| crystal | space group | case | functional | remark | ⁷³Ge Fermi contact hyperfine interaction [MHz] | anisotropic ⁷³Ge hyperfine coupling constant b (A∥ = a + 2b) [MHz] |
|---|---|---|---|---|---|---|
| diamond-cubic Ge | Fd-3m | S_Ge-V_Ge complex, at the measured lattice, charge -1, spin 1/2, about Cs symmetry, nucleus: Ge with 4 Ge at 2.45 to 2.49 Å, 4.33 Å from the atom with the most spin, mean of 2 alike | DD-PBE0 on HSE06 geometries | probably depends on the cell's size; sensitive to the k-mesh; the isotropic part lacks core polarization | -7.28 | -1.98 |
| zinc-blende SiGe | - | Ag_Si, an ordered alloy, charge -2, spin 1/2, about C1 symmetry, nucleus: Ge with 3 Si at 2.37 to 2.39 Å and 1 Ag at 2.49 Å, with the most spin | r2SCAN on HSE06 geometries | the isotropic part lacks core polarization | -77.1 | -13.0 |
| alpha-quartz GeO2 | - | N_O-H_i complex, charge +1, spin 1/2, about C1 symmetry, nucleus: Ge with 3 O at 1.71 to 1.73 Å and 1 N at 1.91 Å, 1.91 Å from the atom with the most spin, mean of 2 alike | DD-PBE0 on HSE06 geometries | the isotropic part lacks core polarization | 13.6 | 0.67 |